Simulation summary

| Formula | Symmetry | Case | Method | Remark | ω$_{max}$(Γ) [1/cm] |
|---|---|---|---|---|---|
| cubic SiF$_4$ | I$\bar{4}$3m | - | r2SCAN+D3(BJ) | without LO-TO splitting | 972 |
| rhombohedral Sb$_2$Se$_2$Te | R3m | ε_[0001] = -3%, uniaxial | rVV10 | without LO-TO splitting | 176 |
| CClF3 | Cmc21 | at 8 GPa | MACE-MPA-0+D3(BJ) (machine-learned potential) | without LO-TO splitting | 1081 |
| Zn2Ga3AlO8 | R-3m | - | r²SCAN | without LO-TO splitting | 725 |
| Mn2GeSe4 | Cmmm | - | PBEsol | not the ground state; without LO-TO splitting | 241 |
| orthorhombic BSe | Fmm2 | - | SevenNet-0+D3(BJ) (machine-learned potential) | doubtful: it relaxed to a cell whose proportions differ from the given one's by over 8%; without LO-TO splitting | 909 |
| cubic CaHe$_2$TiF$_6$ | Fm$\bar{3}$m | - | PBEsol | without LO-TO splitting | 641 |
| tetragonal Mo$_2$Si | I4/mcm | [100], [001] shear strain component = +3.6% | HSE06 | without LO-TO splitting | 478 |
| orthorhombic ZrSnO$_4$ | Cmmm | pressure: 8 GPa | LDA | without LO-TO splitting | 803 |
| tetragonal ZrVSb | I4/mmm | - | r²SCAN | without LO-TO splitting | 286 |
| triclinic Au$_2$SbAsS$_4$ | P1 | -1% equibiaxial strain in (010) | r²SCAN | without LO-TO splitting | 413 |
| tetragonal WPt$_2$Cu | P4/mmm | -1.5% equibiaxial strain in (100) | PET-OMAD-S (machine-learned potential) | without LO-TO splitting | 223 |
| V3PdN | Pm-3m | - | HSE12s | without LO-TO splitting | 762 |
| B2 PdIn | - | ε_[110] = -0.8%, uniaxial | SevenNet-l3i5 (machine-learned potential) | without LO-TO splitting | 126 |
| tetragonal TiRu$_5$Al$_4$ | P4/mmm | - | PET-MAD-S 1.6 (machine-learned potential) | without LO-TO splitting | 361 |
| triclinic GaAsSSe$_3$ | P1 | - | r²SCAN | without LO-TO splitting | 383 |